| crystal | space group | system | functional | substitution energy [eV] |
|---|---|---|---|---|
| Nb2AlC MAX phase | - | point defect Se_C, sublattice concentration 1/8 | hybrid DFT (HSE06) | 3.97 |
| GeS2 | P42/nmc | Sc substituting for Ge, 1 in 8 | rVV10 | -2.34 |